First-principles data

r2SCAN+rVV10 gives the band of the Si-H stretch of SiH bonded to three Si (one mode per cell) at the reacting site after the step Ge2H6(g) → Ge2H5* + H* (at neighbouring atoms of two dimers in one row (bare Si and bare Si)) on clean Si(001)-2×1 (2.4 nm² cell) (remark: not checked against measurements; this method's intensities are noisy on Si and Ge, and weak ones by twofold or more; the product may have lower forms) an infrared intensity I⊥ (per cell, field perpendicular to the surface plane) of 10 km/mol.